Simulation summary

| compound | space group | system | method | result |
|---|---|---|---|---|
| K2GaF5 | P4/mmm | - | DFT (PBEsol) | static dielectric constant 7.6 |
| EuAgSF | P4/nmm | - | LDA+U | largest spin moment on one atom 6.740 μB |
| Zr2TaRu6In3 | Cmmm | - | mBEEF | calculated band gap 0.00 eV |
| Ba2MgO3 | P-3m1 | - | DFT (PBEsol) | mean electron effective mass 0.56 electron masses |
| Li2AlGaI8 | C2 | -0.75% strain applied along the [001] axis | DFT (PBEsol) | lowest optical phonon at the zone centre (negative if imaginary) 21.67 cm⁻¹; mean electronic relative permittivity 3.814; long-wavelength refractive index (mean over directions) 1.953 |
| ε-Bi2O3 | Pccn | -1.5% (100) biaxial strain | DFT (r2SCAN) | energy relative to the unstrained cell 2.414 meV/atom; mean in-plane stress, positive in tension -1.457 GPa |
| KTiF5 | Immm | - | BLYP+U | static dielectric constant 13.6 |
| KLa2FeO6 | R-3 | - | TPSSh | largest spin moment on one atom 2.542 μB |